First-principles data

r²SCAN+rVV10 predicts that Nd2Cs2Se3S (space group R-3m, rhombohedral) has a ρ of 5.12 g/cm³ and an E_hull (compound itself excluded from the hull) of 10 meV atom⁻¹.

r²SCAN gives Ni3Co13 (space group Amm2, orthorhombic) a ρ of 9.20 g/cm³, an E_hull (compound itself excluded from the hull) of 25 meV atom⁻¹, a cohesive energy per atom of 4.70 eV per atom and a D(E_F) of 0.73 per eV per atom.